DFT results

Q: What does HISS give for interstitial hydrogen close to the interface of a-HfO2 on 1L WS2 (0.4 Å inside 1L WS2 from interface #1, 1 O neighbours at charge +1, 1 Hf neighbours at charge -1) (remark: one site in one model; a metastable level in HSE06; its depth differs with its charge; the same calculation in HSE06 missed its lab check)?
A: The transition level above valence band of monolayer WS2 (0/-1) is 0.74 eV.